Calculated properties

According to TASK, delafossite LaCuO2 (space group R-3m) has a median energy of the optical transitions of 8.238 eV.